Computed values

We ran PET-MAD-S 1.6+D3(BJ) (machine-learned potential) on a sheet of Hf3ZrSSe7 (space group Cm) (1 layer) and found that its cleavage energy is 0.34 J/m2. When a nanosheet of HfSnSe3S is calculated with DFT-PBEsol (remark: doubtful: it includes the strain energy of another functional's geometry), the energy of mixing from HfSnS4 and HfSnSe4 as such sheets is -4.841 meV/atom. When the (100) face of PtRu2GaAl2 (space group Cmmm) (8.5-Å-thick slab) is calculated with r²SCAN+rVV10+SOC (remark: doubtful: it includes the strain energy of another functional's geometry), the surface energy is 2.48 J/m2. When an In atom occupying an Ag lattice site (next to 9 Ag and 3 Al) in Ag4Al (space group R-3m) (In doping level: 6.25%) is calculated with DFT-r2SCAN, the density of states within about 0.4 eV of the Fermi level is 0.280 states/eV per atom. We ran PBE+D3(BJ) on In3Ga3As2Sb4 (space group Cm) (remark: doubtful: it includes the strain energy of another functional's geometry) and found that its energy of formation is -0.10 eV/atom. We ran DFT-PBEsol on a Nb atom occupying a Ta lattice site (next to 7 Ge and 3 Si) in Ta3Ge5Si (space group C2) (substitution level 1/9) and found that its substitution energy is -0.37 eV. When HgZnS2 (space group P3m1) is calculated with DFT-PBE, the lattice constant a is 4.022 Å, the lattice constant c is 6.686 Å, the density is 5.851 g/cm³, the mean distance to the nearest neighbour is 2.419 Å and the shortest distance between two atoms is 2.347 Å. When SnSiC2 (space group P3m1) is calculated with DFT-PBEsol, the lattice constant a is 3.322 Å and the lattice constant c is 10.94 Å. When MgZn3O4 (space group Pm) is calculated with MACE-MPA-0+D3(BJ) (machine-learned potential), the volume is 12.1 Å³/atom. When ScSi2TaO8 (space group I-4m2) is calculated with vdW-DF-cx, the computed widest gap near the Fermi level is 3.419 eV and the computed gap between filled and empty levels is 3.419 eV. When HfTiGe2Si2 (space group F222) is calculated with DFT-r2SCAN, the density of states within about 0.4 eV of the Fermi level is 0.333 states/eV per atom. When the (111) surface of vacancy-ordered double perovskite Rb2SnBr6 (space group Fm-3m) (19.1 Å film) is calculated with DFT (LDA), the ionization energy is 6.13 eV. When a Zn atom occupying an In lattice site in InAl3O6 (space group R3) (substitution level 1/4) is calculated with PET-OMat-S+D3(BJ) (machine-learned potential), the substitution energy is 1.11 eV. We ran DFT (LDA) on TaNbC2 (space group R-3m) and found that its density of states within about 0.4 eV of the Fermi level is 0.334 states/eV per atom. When In6P4SbAs (space group C222) is calculated with DFT-PBEsol, the volume is 27.2 Å³/atom. When Nb substituting for Ta in GaTa4Se8 (space group F-43m) (6.25% Nb) is calculated with DFT-r2SCAN (remark: doubtful: the cells may differ in a second way, such as a distortion that only some of them made, so their differences needn't come from the stated change), the density of states within about 0.4 eV of the Fermi level is 0.327 states/eV per atom.